DFT results

We ran RPBE on rescaled r2SCAN geometries on a free-standing 0.92 nm thick (111) film of CoSi2 (Fm-3m) (9 atomic layers, both faces Si-terminated and cut 0.77 Å above the next Co layer) (remark: not checked against measurements) and found that its excess energy over the bulk crystal (0 K) is 0.240 eV/atom and its excess energy per nominal surface area (0 K) is 1.38 J/m².
When a freestanding (001) thin film (t = 0.78 nm) of MoSi2 (I4/mmm) (6 atomic layers, Si termination top and bottom, bulk-truncated d12(Si–Mo) = 1.29 Å) is calculated with RPBE on rescaled r2SCAN geometries (remark: not checked against measurements), the excess energy over the bulk crystal (0 K) is 0.461 eV/atom and the excess energy per nominal surface area (0 K) is 2.12 J/m².
We ran RPBE on rescaled r2SCAN geometries on a freestanding (111) thin film (t = 0.69 nm) of Al (Fm-3m) (3-layer slab) (remark: not checked against measurements) and found that its excess energy over the bulk crystal (0 K) is 0.212 eV/atom and its excess energy per nominal surface area (0 K) is 0.71 J/m².
When a free-standing 2.97 nm thick (0001) film of Co (P63/mmc) (15 atomic layers) is calculated with PBEsol (remark: not checked against measurements), the excess energy over the bulk crystal (0 K) is 0.110 eV/atom and the excess energy per nominal surface area (0 K) is 2.53 J/m².
When a free-standing 1.5 nm diameter [110] nanowire of PtAl (P213) (84 atoms per repeat, as Al42Pt42) is calculated with RPBE on rescaled r2SCAN geometries (remark: not checked against measurements), the excess energy over the bulk crystal (0 K) is 0.407 eV/atom and the excess energy per nominal surface area (0 K) is 1.64 J/m².
When a free-standing 1.79 nm thick (100) film of Cu (Fm-3m) (10 atomic layers) is calculated with PBEsol on rescaled r2SCAN geometries (remark: not checked against measurements), the excess energy over the bulk crystal (0 K) is 0.141 eV/atom and the excess energy per nominal surface area (0 K) is 1.78 J/m².
We ran PBEsol on rescaled r2SCAN geometries on a freestanding (010) thin film (t = 2.34 nm) of NiSi (Pnma) (14-layer slab) (remark: not checked against measurements) and found that its excess energy over the bulk crystal (0 K) is 0.135 eV/atom and its excess energy per nominal surface area (0 K) is 2.14 J/m².
When a free-standing 0.48 nm diameter [110] nanowire of Au (Fm-3m) (3 atoms per repeat) is calculated with r²SCAN (remark: not checked against measurements), the excess energy over the bulk crystal (0 K) is 1.174 eV/atom and the excess energy per nominal surface area (0 K) is 1.28 J/m².
When a freestanding (100) thin film (t = 0.64 nm) of Mo2N (I41/amd) (3-layer slab) is calculated with PBEsol on rescaled r2SCAN geometries (remark: not checked against measurements), the excess energy over the bulk crystal (0 K) is 0.522 eV/atom and the excess energy per nominal surface area (0 K) is 2.26 J/m².
We ran r²SCAN on a freestanding (100) thin film (t = 0.66 nm) of Nb (Im-3m) (4-layer slab) (remark: not checked against measurements; magnetic here, unlike the bulk, perhaps spuriously) and found that its excess energy over the bulk crystal (0 K) is 0.907 eV/atom and its excess energy per nominal surface area (0 K) is 2.64 J/m².
When a freestanding (001) thin film (t = 1.77 nm) of NbAs (I41md) (12 atomic planes, top and bottom surfaces differ, upper one terminated by Nb) is calculated with r²SCAN (remark: not checked against measurements; magnetic here, unlike the bulk, perhaps spuriously), the excess energy over the bulk crystal (0 K) is 0.246 eV/atom and the excess energy per nominal surface area (0 K) is 1.97 J/m².
We ran r²SCAN on a freestanding [100]-oriented nanowire, 0.58 nm in diameter, of AlRu (Pm-3m) (modeled as a periodic Al3Ru3 cell of 6 atoms) (remark: not checked against measurements; magnetic here, unlike the bulk, perhaps spuriously) and found that its excess energy over the bulk crystal (0 K) is 1.608 eV/atom and its excess energy per nominal surface area (0 K) is 2.83 J/m².
When a freestanding (110) thin film (t = 1.4 nm) of AlCo (Pm-3m) (7-layer slab) is calculated with PBEsol (remark: not checked against measurements), the excess energy over the bulk crystal (0 K) is 0.242 eV/atom and the excess energy per nominal surface area (0 K) is 2.41 J/m².
We ran r²SCAN on a freestanding [10-10]-oriented nanowire, 0.61 nm in diameter, of Ru (P63/mmc) (10 atoms per period) (remark: not checked against measurements; magnetic here, unlike the bulk, perhaps spuriously) and found that its excess energy over the bulk crystal (0 K) is 1.866 eV/atom and its excess energy per nominal surface area (0 K) is 3.34 J/m².
We ran RPBE on rescaled r2SCAN geometries on a free-standing 1.06 nm thick (110) film of IrAl (Pm-3m) (5 atomic layers) (remark: not checked against measurements) and found that its excess energy over the bulk crystal (0 K) is 0.274 eV/atom and its excess energy per nominal surface area (0 K) is 1.69 J/m².
We ran r2SCAN on rescaled PBEsol geometries on a freestanding [100]-oriented nanowire, 0.44 nm in diameter, of Pt (Fm-3m) (4 atoms per period) (remark: not checked against measurements) and found that its excess energy over the bulk crystal (0 K) is 2.096 eV/atom and its excess energy per nominal surface area (0 K) is 2.44 J/m².
We ran RPBE on rescaled r2SCAN geometries on a freestanding (100) thin film (t = 0.41 nm) of Ag (Fm-3m) (2-layer slab) (remark: not checked against measurements) and found that its excess energy over the bulk crystal (0 K) is 0.359 eV/atom and its excess energy per nominal surface area (0 K) is 0.65 J/m².
We ran PBEsol on rescaled r2SCAN geometries on a freestanding (100) thin film (t = 0.33 nm) of TiSi (Pnma) (4 atomic layers, Ti termination top and bottom, bulk-truncated d12(Ti–Si) = 0.86 Å) (remark: not checked against measurements) and found that its excess energy over the bulk crystal (0 K) is 1.431 eV/atom and its excess energy per nominal surface area (0 K) is 2.56 J/m².
When a freestanding (111) thin film (t = 0.47 nm) of ScAl3 (Pm-3m) (2-layer slab) is calculated with RPBE on rescaled r2SCAN geometries (remark: not checked against measurements), the excess energy over the bulk crystal (0 K) is 0.544 eV/atom and the excess energy per nominal surface area (0 K) is 1.18 J/m².
When a freestanding [10-10]-oriented nanowire, 0.81 nm in diameter, of MoP (P-6m2) (modeled as a periodic Mo10P10 cell of 20 atoms) is calculated with RPBE on rescaled r2SCAN geometries (remark: not checked against measurements; partly reconstructed from the ideal cut), the excess energy over the bulk crystal (0 K) is 0.935 eV/atom and the excess energy per nominal surface area (0 K) is 2.08 J/m².
We ran PBEsol on rescaled r2SCAN geometries on a freestanding [100]-oriented nanowire, 0.65 nm in diameter, of Ta (Im-3m) (6 atoms per period) (remark: not checked against measurements) and found that its excess energy over the bulk crystal (0 K) is 1.887 eV/atom and its excess energy per nominal surface area (0 K) is 2.74 J/m².
We ran PBEsol on rescaled r2SCAN geometries on a freestanding [111]-oriented nanowire, 0.98 nm in diameter, of CoSi (P213) (modeled as a periodic Co27Si27 cell of 54 atoms) (remark: not checked against measurements; partly reconstructed from the ideal cut) and found that its excess energy over the bulk crystal (0 K) is 0.760 eV/atom and its excess energy per nominal surface area (0 K) is 2.82 J/m².
When a freestanding [10-10]-oriented nanowire, 0.45 nm in diameter, of NbSi2 (P6222) (modeled as a periodic Nb3Si6 cell of 9 atoms) is calculated with r²SCAN (remark: not checked against measurements; partly reconstructed from the ideal cut), the excess energy over the bulk crystal (0 K) is 1.684 eV/atom and the excess energy per nominal surface area (0 K) is 2.07 J/m².
When a freestanding (110) thin film (t = 1.47 nm) of AlRh (Pm-3m) (7-layer slab) is calculated with r²SCAN (remark: not checked against measurements), the excess energy over the bulk crystal (0 K) is 0.220 eV/atom and the excess energy per nominal surface area (0 K) is 1.97 J/m².